First-principles data

According to a collision-limit estimate on ωB97M-V//PBE0-D3(BJ), the gas-phase reaction NHCl2 → NHCl + Cl (remark: not checked against measurements) has a maximum possible log10 k∞ at 200 °C, k∞ in s⁻¹ of -5.4, a maximum possible log10 k∞ at 300 °C, k∞ in s⁻¹ of -1.5 and a maximum possible log10 k∞ at 400 °C, k∞ in s⁻¹ of 1.2.

According to a collision-limit estimate on ωB97M(2)//PBE0-D3(BJ), the gas-phase reaction In(vinyl)3 → In(vinyl)2 + vinyl (remark: not checked against measurements) has a maximum possible log10 k∞ at 200 °C, k∞ in s⁻¹ of -14.4, a maximum possible log10 k∞ at 300 °C, k∞ in s⁻¹ of -8.4 and a maximum possible log10 k∞ at 400 °C, k∞ in s⁻¹ of -4.2.

According to a collision-limit estimate on PBE0-D3(BJ), the gas-phase reaction Ru(OAc)2 → Ru(OAc) + OAc (remark: not checked against measurements) has a maximum possible log10 k∞ at 200 °C, k∞ in s⁻¹ of -27.6, a maximum possible log10 k∞ at 300 °C, k∞ in s⁻¹ of -19.2 and a maximum possible log10 k∞ at 400 °C, k∞ in s⁻¹ of -13.3.

At the a collision-limit estimate on ωB97M(2)//PBE0-D3(BJ) level, the gas-phase reaction Hf(iPr)4 → Hf(iPr)3 + iPr (remark: not checked against measurements) shows a maximum possible log10 k∞ at 200 °C, k∞ in s⁻¹ of -13.7, a maximum possible log10 k∞ at 300 °C, k∞ in s⁻¹ of -7.7 and a maximum possible log10 k∞ at 400 °C, k∞ in s⁻¹ of -3.5.

At the a collision-limit estimate on PBE0-D3(BJ) level, the gas-phase reaction Ru(CO)4(PMe3) → Ru(CO)4 + PMe3 (remark: not checked against measurements) shows a maximum possible log10 k∞ at 200 °C, k∞ in s⁻¹ of -2.5, a maximum possible log10 k∞ at 300 °C, k∞ in s⁻¹ of 1.4 and a maximum possible log10 k∞ at 400 °C, k∞ in s⁻¹ of 4.1.

According to a collision-limit estimate on CCSD(T)//PBE0-D3(BJ), the gas-phase reaction GaBr3(NMe3) → GaBr3 + NMe3 (remark: not checked against measurements) has a maximum possible log10 k∞ at 200 °C, k∞ in s⁻¹ of 1.2, a maximum possible log10 k∞ at 300 °C, k∞ in s⁻¹ of 4.3 and a maximum possible log10 k∞ at 400 °C, k∞ in s⁻¹ of 6.4.

At the a collision-limit estimate on ωB97M(2)//PBE0-D3(BJ) level, the gas-phase reaction BCl2(iPr-amd) → BCl2 + iPr-amd (iPr-amd: N,N'-diisopropylacetamidinato) (remark: not checked against measurements) shows a maximum possible log10 k∞ at 200 °C, k∞ in s⁻¹ of -38.4, a maximum possible log10 k∞ at 300 °C, k∞ in s⁻¹ of -28.1 and a maximum possible log10 k∞ at 400 °C, k∞ in s⁻¹ of -20.8.

According to a collision-limit estimate on PBE0-D3(BJ), the gas-phase reaction IrCp(CO)(NH3) → IrCp(NH3) + CO (remark: not checked against measurements) has a maximum possible log10 k∞ at 200 °C, k∞ in s⁻¹ of -13.1, a maximum possible log10 k∞ at 300 °C, k∞ in s⁻¹ of -7.5 and a maximum possible log10 k∞ at 400 °C, k∞ in s⁻¹ of -3.6.

At the a collision-limit estimate on PBE0-D3(BJ) level, the gas-phase reaction InF2 → InF + F (remark: not checked against measurements) shows a maximum possible log10 k∞ at 200 °C, k∞ in s⁻¹ of -12.1, a maximum possible log10 k∞ at 300 °C, k∞ in s⁻¹ of -7.3 and a maximum possible log10 k∞ at 400 °C, k∞ in s⁻¹ of -3.9.

According to a collision-limit estimate on CCSD(T)//PBE0-D3(BJ), the gas-phase reaction In(CF3)Cl2 → InCl2 + CF3 (remark: not checked against measurements) has a maximum possible log10 k∞ at 200 °C, k∞ in s⁻¹ of -7.0, a maximum possible log10 k∞ at 300 °C, k∞ in s⁻¹ of -2.6 and a maximum possible log10 k∞ at 400 °C, k∞ in s⁻¹ of 0.4.

According to a collision-limit estimate on PBE0-D3(BJ), the gas-phase reaction HfCpCl3 → HfCl3 + Cp (remark: not checked against measurements) has a maximum possible log10 k∞ at 200 °C, k∞ in s⁻¹ of -26.1, a maximum possible log10 k∞ at 300 °C, k∞ in s⁻¹ of -18.0 and a maximum possible log10 k∞ at 400 °C, k∞ in s⁻¹ of -12.3.

At the a collision-limit estimate on CCSD(T)//PBE0-D3(BJ) level, the gas-phase reaction MoCl5(PMe3) → MoCl5 + PMe3 (remark: not checked against measurements) shows a maximum possible log10 k∞ at 200 °C, k∞ in s⁻¹ of 2.6, a maximum possible log10 k∞ at 300 °C, k∞ in s⁻¹ of 5.3 and a maximum possible log10 k∞ at 400 °C, k∞ in s⁻¹ of 7.2.

At the a collision-limit estimate on PBE0-D3(BJ) level, the gas-phase reaction [V(OH)4]2 → 2 V(OH)4 (remark: not checked against measurements; a ground state's spin is unsure; at the collision or kT/h limit) shows a maximum possible log10 k∞ at 400 °C, k∞ in s⁻¹ of 13.1.

According to a collision-limit estimate on r2SCAN-D4//PBE0-D3(BJ), the gas-phase reaction BrF3 → BrF2 + F (remark: not checked against measurements) has a maximum possible log10 k∞ at 200 °C, k∞ in s⁻¹ of -8.5, a maximum possible log10 k∞ at 300 °C, k∞ in s⁻¹ of -4.0 and a maximum possible log10 k∞ at 400 °C, k∞ in s⁻¹ of -0.9.

At the a collision-limit estimate on r2SCAN-D4//PBE0-D3(BJ) level, the gas-phase reaction Mo(OiPr)4 → Mo(OiPr)3 + OiPr (remark: not checked against measurements; a ground state's spin is unsure) shows a maximum possible log10 k∞ at 200 °C, k∞ in s⁻¹ of -15.5, a maximum possible log10 k∞ at 300 °C, k∞ in s⁻¹ of -9.2 and a maximum possible log10 k∞ at 400 °C, k∞ in s⁻¹ of -4.8.

At the a collision-limit estimate on r2SCAN-D4//PBE0-D3(BJ) level, the gas-phase reaction ZrPhCl3 → ZrCl3 + Ph (remark: not checked against measurements) shows a maximum possible log10 k∞ at 200 °C, k∞ in s⁻¹ of -16.2, a maximum possible log10 k∞ at 300 °C, k∞ in s⁻¹ of -10.1 and a maximum possible log10 k∞ at 400 °C, k∞ in s⁻¹ of -5.9.

At the a collision-limit estimate on PBE0-D3(BJ) level, the gas-phase reaction TaEt3 → TaEt2 + Et (remark: not checked against measurements; a ground state's spin is unsure) shows a maximum possible log10 k∞ at 200 °C, k∞ in s⁻¹ of -10.5, a maximum possible log10 k∞ at 300 °C, k∞ in s⁻¹ of -5.3 and a maximum possible log10 k∞ at 400 °C, k∞ in s⁻¹ of -1.6.

According to a collision-limit estimate on ωB97M-V//PBE0-D3(BJ), the gas-phase reaction Hf(CF3)Cl3 → HfCl3 + CF3 (remark: not checked against measurements) has a maximum possible log10 k∞ at 200 °C, k∞ in s⁻¹ of -14.7, a maximum possible log10 k∞ at 300 °C, k∞ in s⁻¹ of -8.8 and a maximum possible log10 k∞ at 400 °C, k∞ in s⁻¹ of -4.7.

According to a collision-limit estimate on ωB97M(2)//PBE0-D3(BJ), the gas-phase reaction YCl3(OMe2) → YCl3 + Me2O (remark: not checked against measurements) has a maximum possible log10 k∞ at 200 °C, k∞ in s⁻¹ of 1.8, a maximum possible log10 k∞ at 300 °C, k∞ in s⁻¹ of 4.6 and a maximum possible log10 k∞ at 400 °C, k∞ in s⁻¹ of 6.5.

According to a collision-limit estimate on CCSD(T)//PBE0-D3(BJ), the gas-phase reaction SeHCl → SeCl + H (remark: not checked against measurements) has a maximum possible log10 k∞ at 200 °C, k∞ in s⁻¹ of -17.5, a maximum possible log10 k∞ at 300 °C, k∞ in s⁻¹ of -11.7 and a maximum possible log10 k∞ at 400 °C, k∞ in s⁻¹ of -7.6.

According to a collision-limit estimate on PBE0-D3(BJ), the gas-phase reaction IrCp(CO)(py) → IrCp(py) + CO (py: pyridine) (remark: not checked against measurements) has a maximum possible log10 k∞ at 200 °C, k∞ in s⁻¹ of 1.8, a maximum possible log10 k∞ at 300 °C, k∞ in s⁻¹ of 4.4 and a maximum possible log10 k∞ at 400 °C, k∞ in s⁻¹ of 6.3.

At the a collision-limit estimate on ωB97M-V//PBE0-D3(BJ) level, the gas-phase reaction ScCl2(OiPr) → ScCl2 + OiPr (remark: not checked against measurements; unsure, as CCSD(T) disagrees) shows a maximum possible log10 k∞ at 200 °C, k∞ in s⁻¹ of -35.3, a maximum possible log10 k∞ at 300 °C, k∞ in s⁻¹ of -25.9 and a maximum possible log10 k∞ at 400 °C, k∞ in s⁻¹ of -19.2.

According to a collision-limit estimate on r2SCAN-D4//PBE0-D3(BJ), the gas-phase reaction InMe2(iPr-amd) → InMe2 + iPr-amd (iPr-amd: N,N'-diisopropylacetamidinato) (remark: not checked against measurements) has a maximum possible log10 k∞ at 200 °C, k∞ in s⁻¹ of -17.1, a maximum possible log10 k∞ at 300 °C, k∞ in s⁻¹ of -10.5 and a maximum possible log10 k∞ at 400 °C, k∞ in s⁻¹ of -5.8.

At the a collision-limit estimate on CCSD(T)//PBE0-D3(BJ) level, the gas-phase reaction InH2(vinyl) → InH2 + vinyl (remark: not checked against measurements) shows a maximum possible log10 k∞ at 200 °C, k∞ in s⁻¹ of -15.5, a maximum possible log10 k∞ at 300 °C, k∞ in s⁻¹ of -9.7 and a maximum possible log10 k∞ at 400 °C, k∞ in s⁻¹ of -5.6.

According to a collision-limit estimate on PBE0-D3(BJ), the gas-phase reaction SbH2(SiMe3) → SbH2 + SiMe3 (remark: not checked against measurements) has a maximum possible log10 k∞ at 200 °C, k∞ in s⁻¹ of -9.8, a maximum possible log10 k∞ at 300 °C, k∞ in s⁻¹ of -5.0 and a maximum possible log10 k∞ at 400 °C, k∞ in s⁻¹ of -1.6.

At the a collision-limit estimate on ωB97M(2)//PBE0-D3(BJ) level, the gas-phase reaction TaMe3 → TaMe2 + Me (remark: not checked against measurements; a ground state's spin is unsure) shows a maximum possible log10 k∞ at 200 °C, k∞ in s⁻¹ of -17.3, a maximum possible log10 k∞ at 300 °C, k∞ in s⁻¹ of -11.3 and a maximum possible log10 k∞ at 400 °C, k∞ in s⁻¹ of -7.0.

According to a collision-limit estimate on CCSD(T)//PBE0-D3(BJ), the gas-phase reaction [InCl3]2 → 2 InCl3 (remark: not checked against measurements) has a maximum possible log10 k∞ at 200 °C, k∞ in s⁻¹ of 4.5, a maximum possible log10 k∞ at 300 °C, k∞ in s⁻¹ of 7.0 and a maximum possible log10 k∞ at 400 °C, k∞ in s⁻¹ of 8.7.

At the a collision-limit estimate on ωB97M-V//PBE0-D3(BJ) level, the gas-phase reaction YCl2Br → YCl2 + Br (remark: not checked against measurements) shows a maximum possible log10 k∞ at 200 °C, k∞ in s⁻¹ of -32.9, a maximum possible log10 k∞ at 300 °C, k∞ in s⁻¹ of -24.3 and a maximum possible log10 k∞ at 400 °C, k∞ in s⁻¹ of -18.2.

At the a collision-limit estimate on ωB97M(2)//PBE0-D3(BJ) level, the gas-phase reaction Mg(SH)2 → Mg(SH) + SH (remark: not checked against measurements) shows a maximum possible log10 k∞ at 200 °C, k∞ in s⁻¹ of -20.3, a maximum possible log10 k∞ at 300 °C, k∞ in s⁻¹ of -13.8 and a maximum possible log10 k∞ at 400 °C, k∞ in s⁻¹ of -9.2.

According to a collision-limit estimate on CCSD(T)//PBE0-D3(BJ), the gas-phase reaction SiH3(NMe2) → SiH2(NMe2) + H (remark: not checked against measurements) has a maximum possible log10 k∞ at 200 °C, k∞ in s⁻¹ of -24.5, a maximum possible log10 k∞ at 300 °C, k∞ in s⁻¹ of -17.3 and a maximum possible log10 k∞ at 400 °C, k∞ in s⁻¹ of -12.2.

At the a collision-limit estimate on CCSD(T)//PBE0-D3(BJ) level, the gas-phase reaction [BaF2]2 → 2 BaF2 (remark: not checked against measurements) shows a maximum possible log10 k∞ at 200 °C, k∞ in s⁻¹ of -8.5, a maximum possible log10 k∞ at 300 °C, k∞ in s⁻¹ of -3.8 and a maximum possible log10 k∞ at 400 °C, k∞ in s⁻¹ of -0.6.

According to a collision-limit estimate on ωB97M(2)//PBE0-D3(BJ), the gas-phase reaction Te(SiH3)Cl → TeCl + SiH3 (remark: not checked against measurements; spin-orbit coupling is treated only roughly) has a maximum possible log10 k∞ at 200 °C, k∞ in s⁻¹ of -10.6, a maximum possible log10 k∞ at 300 °C, k∞ in s⁻¹ of -5.8 and a maximum possible log10 k∞ at 400 °C, k∞ in s⁻¹ of -2.4.